First-principles data

monoclinic Bi₄O₂S₂TeSe (Cm); HSE06+D3(BJ); computed band gap: 0.95 eV